Calculated properties

B3CHf4 (Pm-3m); HSE06; bulk modulus B 190 GPa
Mo5Ta4 (P-3m1); MACE-MPA-0 (machine-learned potential); bulk modulus B 287 GPa
AsB2Bi (P-4m2); PET-OMAD-S (machine-learned potential); bulk modulus B 101 GPa
Fe2IKO6 (R3); SevenNet-0 (machine-learned potential) (remark: doubtful: the cell is unstable against strain in DFT); bulk modulus B 56 GPa
BO4Ta (F-43m); PET-OMat-S (machine-learned potential); bulk modulus B 132 GPa
C2MoSi (R3m); PET-MAD-S 1.6 (machine-learned potential); bulk modulus B 214 GPa
C4HfTaV2 (Cmmm); PBEsol; bulk modulus B 297 GPa
BaOSb2Sr3 (I4mm); SevenNet-0 (machine-learned potential); bulk modulus B 34 GPa